DFT results

YSi2 (space group P6/mmm), (10-11) surface, 13.1 Å film by GGA-PBEsol -> surface energy γ 0.76 J/m^2
Au2Cu3InSn6 (space group P-3m1), (10-10) surface, 7.4 Å film by WC (remark: doubtful) -> density of electronic states g(E) within roughly 0.2 eV on either side of the Fermi level 0.386 states/eV per atom
VCo3Ga2 (space group P4/mmm) by TM (remark: doubtful: it includes the strain energy of another functional's geometry) -> formation energy per atom -0.30 eV/atom
NbTi5C6 (space group P-3m1) by r²SCAN -> density of electronic states g(E) within roughly 0.4 eV on either side of the Fermi level 0.199 states/eV per atom
Na2CrO4 (sodium chromate) (space group I-42m) by DD-RSH-CAM -> computed largest gap near E_F 7.840 eV, computed energy separation between the highest filled and lowest empty states 7.840 eV
Co5CuAl6 (space group Cmmm) by GGA-PBEsol -> formation energy per atom -0.54 eV/atom
Mg2ZrIr3 (space group Cmmm), (010) surface, 6.7 Å film by LDA (remark: doubtful) -> density of electronic states g(E) within roughly 0.2 eV on either side of the Fermi level 0.752 states/eV per atom
Zr2PdGa (space group P4/mmm), Al dopant on a Ga site (AlGa), 12.5% Al by GGA-PBEsol -> density of electronic states g(E) within roughly 0.4 eV on either side of the Fermi level 0.739 states/eV per atom